Task: estimate the GW (G0W0@PBE) result for MgCd3Zn4O8 (No. 6).
Answer: computed max. energy gap near E_F 1.251 eV and computed highest occupied to lowest unoccupied eigenvalue gap 1.251 eV

Task: estimate the r²SCAN result for a neutral As-on-P antisite defect (As_P) (next to 4 Al) in In2Al3P2As3 (No. 44) (30-atom cell).
Answer: computed max. energy gap near E_F 1.471 eV and computed highest occupied to lowest unoccupied eigenvalue gap 1.471 eV

Q: What does HSE give for a Sr-for-Na substitution (Sr_Na) in Na3Ca3InP4 (No. 186) (1 in 12) (remark: doubtful: the k-mesh, or the interpolation on it, may be too coarse)?
A: The computed max. energy gap near E_F is 1.491 eV.

Task: estimate the HSE result for a neutral vacancy on the O sublattice (V_O) (site 2 of 2) in Ca2Mn2O2SSe (No. 1) (32-atom cell).
Answer: computed max. energy gap near E_F 2.360 eV, computed highest occupied to lowest unoccupied eigenvalue gap 2.360 eV, M_tot per cell 0.000 Bohr magnetons and maximum atom-resolved spin moment 4.208 Bohr magnetons